First-principles data

tetragonal Pd5 Sc1 Zn4 (P4/mmm), (110) surface plane, slab thickness = 6.7 Å | r2SCAN | surface energy σ 1.2 J/m2
cubic As1 Mg1 Pt1 (F-43m), (110) surface plane, slab thickness = 6.4 Å | r2SCAN+SOC (remark: doubtful: it includes the strain energy of another functional's geometry) | surface energy σ 1.0 J/m2
orthorhombic Bi2 Cs1 F7 (Cmmm), (100) surface plane, slab thickness = 10.9 Å | PBEsol | surface energy σ 0.3 J/m2
tetragonal Ge1 Ni4 Zn3 (I4/mmm), (100) surface plane, slab thickness = 9.6 Å | HSE06 (remark: doubtful: it includes the strain energy of another functional's geometry) | surface energy σ 1.4 J/m2
tetragonal Ag1 Al1 Cd2 O4 (I-42m), (100) surface plane, slab thickness = 10.1 Å | r2SCAN+rVV10 | surface energy σ 1.5 J/m2
trigonal In2 Rh2 Sn1 (P-3m1), (10-10) surface plane, slab thickness = 11.5 Å | PET-OMAD-S (machine-learned potential) | surface energy σ 1.5 J/m2
triclinic Cu13 Pt2 (P-1), (001) surface plane, slab thickness = 10.9 Å | EAM (force field) | surface energy σ 1.9 J/m2
cubic CmAs (Fm-3m), (001) surface plane, slab thickness = 11.6 Å | optB86b-vdW+SOC (remark: doubtful: it includes the strain energy of another functional's geometry) | surface energy σ 0.9 J/m2
AgCuAl (I4mm), (100) surface, 7.8 Å film | EAM (force field) | surface energy σ 1.3 J/m2
H2V2O5 (C2/m), (100) surface, 11.9 Å film | GAM (remark: doubtful: it includes the strain energy of another functional's geometry) | surface energy σ 0.1 J/m2
monoclinic Pb3 S5 Zn2 (C2/m), (010) surface plane, slab thickness = 8.2 Å | HSE06 | surface energy σ 0.1 J/m2
HfZr5Ru4 (P4/mmm), (110) surface, 6.9 Å film | HSE06 (remark: doubtful: it includes the strain energy of another functional's geometry) | surface energy σ 2.2 J/m2
SrZn2Sn2 (P21/m), (010) surface, 9.0 Å film | PBEsol | surface energy σ 0.7 J/m2
rhombohedral Fr1 Lu1 S2 (R-3m), (11-20) surface plane, slab thickness = 7.9 Å | PET-MAD-S 1.6 (machine-learned potential) | surface energy σ 0.5 J/m2
tetragonal Sr1 Te3 (P-42_1m), (100) surface plane, slab thickness = 3.9 Å | HSE06 (remark: doubtful: it includes the strain energy of another functional's geometry) | surface energy σ 0.3 J/m2
MgPb2SSe2 (Imm2), (100) surface, 4.1 Å film | LDA (remark: doubtful: it includes the strain energy of another functional's geometry) | surface energy σ 0.4 J/m2
hexagonal Ir1 V3 Zr2 (P6_3/mmc), (10-10) surface plane, slab thickness = 13.3 Å | PBEsol | surface energy σ 2.6 J/m2
rhombohedral Au6 Ge1 Sr1 (R-3m), (10-10) surface plane, slab thickness = 9.9 Å | HSE06 (remark: doubtful: it includes the strain energy of another functional's geometry) | surface energy σ 0.5 J/m2
orthorhombic Ge1 Pt1 Yb1 (Pnma), (001) surface plane, slab thickness = 14.9 Å | PBEsol | surface energy σ 1.5 J/m2
Au2Cu3InSn6 (P-3m1), (10-10) surface, 7.4 Å film | PBEsol | surface energy σ 0.7 J/m2
tetragonal Hf1 Nb2 Si2 (P4/mbm), (100) surface plane, slab thickness = 6.8 Å | HSE06 (remark: doubtful: it includes the strain energy of another functional's geometry) | surface energy σ 2.9 J/m2
tetragonal La1 Mg2 Pt2 (I4/mmm), (100) surface plane, slab thickness = 10.2 Å | N12 (remark: doubtful: it includes the strain energy of another functional's geometry) | surface energy σ 1.2 J/m2
L10 AuCu (P4/mmm), (101) surface, 15.5 Å film | r2SCAN | surface energy σ 1.1 J/m2
Cs2Se (Fdd2), (010) surface, 9.6 Å film | r2SCAN | surface energy σ 0.1 J/m2